Simulation summary

Crystal  Case  Functional  Result
PtSi (platinum monosilicide)  (101)-oriented film, about 8 Å thick, with Ni for the outermost Pt  BEEF-vdW  DOS near E$_F$ (about ±0.2 eV) 0.308 states/eV per atom
shcherbinaite (divanadium pentoxide)  aluminum atom occupying a vanadium lattice site, 1 in 8  r2SCAN meta-GGA  cell parameter a 3.524 Å; b 11.63 Å; unit-cell edge length c 4.206 Å; average distance from the impurity site to the 5 nearest atoms 1.865 Å; volume change per atom -3.370 %